Calculated properties

Crystal  Space group  System  Method  Remark  Formation energy [eV]
RuIrO4  P-421m  neutral Ru-on-Ir antisite, 24-atom cell, from the pure elements  r2SCAN  doubtful  -0.8
barium cadmium antimonide (BaCd$_{2}$Sb$_{2}$)  P$\bar{3}$m1, No. 164  neutral cadmium interstitial ($\mathrm{Cd_{i}}$), 30-atom cell, from the pure elements  PBEsol  -  1.0
InAlAsBi  Pm, No. 6  neutral indium on the aluminum site (InAl) (site 1 of 2), 32-atom cell, from the pure elements  LDA  doubtful: it includes the strain energy of another functional's geometry  0.1
ZrPtSSe$_{3}$  P3m1, No. 156  neutral zirconium vacancy defect (VZr), 24-atom cell, from the pure elements  rev-vdW-DF2  -  6.6
tetragonal WSi$_{2}$  I4/mmm, No. 139  neutral silicon vacancy defect (VSi), 27-atom cell, W-rich  PET-OMat-S (machine-learned potential)  -  1.7
intermetallic AuCuSnBi  P3m1, No. 156  neutral gold vacancy defect (VAu), 36-atom cell, from the pure elements  r2SCAN  doubtful: it includes the strain energy of another functional's geometry  0.9
Bi$_{2}$Te$_{2}$Se  R$\bar{3}$m, No. 166  neutral tellurium vacancy defect (VTe), 35-atom cell, from the pure elements  PBE+D3(BJ)  -  1.6
Hg$_{2}$SSe  P$\bar{4}$m2, No. 115  neutral sulfur vacancy defect (VS), 32-atom cell, from the pure elements  LDA  doubtful: it includes the strain energy of another functional's geometry  2.7
Li  Im-3m  neutral Li interstitial, 54-atom cell, from the pure elements  MEAM (force field)  doubtful  0.7
Hf3ZrO8  Amm2  neutral O vacancy (site 1 of 6), 24-atom cell, from the pure elements  PBEsol  doubtful: it includes the strain energy of another functional's geometry  6.5
hafnium zirconium titanium oxide (HfZr$_{2}$TiO$_{8}$)  Cmm2, No. 35  neutral titanium on the zirconium site (TiZr) (site 1 of 2), 24-atom cell, from the pure elements  PBE  -  1.4
SnPt3S2Se6  P3m1  neutral Pt vacancy (site 1 of 3), 36-atom cell, from the pure elements  PET-OMat-S (machine-learned potential)  doubtful: it includes the strain energy of another functional's geometry  3.7
ZrGeTe$_{4}$  Cmc2$_{1}$, No. 36  neutral germanium on the zirconium site (GeZr), 36-atom cell, from the pure elements  PW91  doubtful: it includes the strain energy of another functional's geometry  3.6
beta-BiI  C2/m, No. 12  neutral iodine vacancy defect (VI) (site 2 of 2), 24-atom cell, Bi-rich  PBE+D3(BJ)  doubtful  1.2
magnesium zinc oxide (MgZnO$_{2}$)  R$\bar{3}$m, No. 166  neutral magnesium on the zinc site (MgZn), 28-atom cell, from the pure elements  PBEsol  -  -2.9
Zr4CoAu  I422  neutral Co-on-Au antisite, 24-atom cell, from the pure elements  optB88-vdW  doubtful: it includes the strain energy of another functional's geometry  0.0
InAl3N4  P3m1  neutral N vacancy (site 1 of 4), 32-atom cell, from the pure elements  PBEsol  -  5.4
LiRh2Si2  P4/mbm  neutral Rh vacancy, 30-atom cell, from the pure elements  LDA  doubtful: it includes the strain energy of another functional's geometry  2.6
CsAlBr4  Pnma  neutral Br interstitial, 24-atom cell, from the pure elements  PBE+D4  doubtful: it includes the strain energy of another functional's geometry  0.3
Ba2LaTaO6  R-3  neutral Ta interstitial, 30-atom cell, from the pure elements  PBE  -  5.9
C15 HfW$_{2}$  -  neutral oxygen in an interstitial position ($\mathrm{O_{i}}$), 24-atom cell, Hf-rich  r2SCAN  doubtful: it includes the strain energy of another functional's geometry  -2.2
BiSb$_{3}$Se$_{2}$Te$_{4}$  P1, No. 1  neutral bismuth on the selenium site (BiSe) (next to 1 Bi and 5 Sb), 30-atom cell, from the pure elements  RPBE+D3  doubtful: it includes the strain energy of another functional's geometry  1.5
Ni  I4/mmm  neutral H interstitial, under +1.5% of biaxial strain in the (001) plane, 27-atom cell, from the pure elements  PBE  -  0.1
intermetallic RuAl$_{2}$  I4/mmm, No. 139  neutral aluminum on the ruthenium site (AlRu), 27-atom cell, Al-rich  r2SCAN  -  0.7
PtPdTe$_{2}$Se$_{2}$  Pm, No. 6  neutral tellurium vacancy defect (VTe) (next to 1 Pd and 2 Pt), 24-atom cell, from the pure elements  PET-OMat-S (machine-learned potential)  -  1.6
Pd$_{2}$Pt$_{2}$GeSi$_{3}$  Pm, No. 6  neutral palladium vacancy defect (VPd) (next to 2 Ge, 4 Pt and 4 Si), 32-atom cell, from the pure elements  PBE  -  1.4
palladium niobium sulfide (PdNb$_{2}$S$_{6}$)  -  neutral niobium vacancy defect (VNb) in a sheet, 27-atom cell, from the pure elements  PBEsol  -  6.3
cubic GaAs  -  neutral gallium vacancy defect (VGa), 32-atom cell, Ga-rich  PBEsol  -  3.4
baddeleyite-type TaNO  -  neutral oxygen vacancy defect (VO), 24-atom cell, from the pure elements  SevenNet-l3i5 (machine-learned potential)  -  5.6
Sc3AlN4  I4/mmm  neutral Sc-on-Al antisite, 32-atom cell, from the pure elements  PBE  -  -2.2
ZnGe$_{2}$SiTe$_{2}$  R3m, No. 160  neutral tellurium on the zinc site (TeZn), 24-atom cell, from the pure elements  PBE+D3(BJ)  -  1.1
CdI2-type NiO$_{2}$  -  neutral nickel vacancy defect (VNi), 27-atom cell, Ni-rich  PBE+D3(BJ)  -  6.5